In(101)/HfO₂(111) (baddeleyite type) interface by r2SCAN+rVV10 => separation between the metal and substrate slabs 2.22 Å
cubic RuAl(100)/tetragonal CuBSe₂(110) by r2SCAN+rVV10 => d_min (film–substrate) 1.98 Å, interfacial dipole -0.133 eV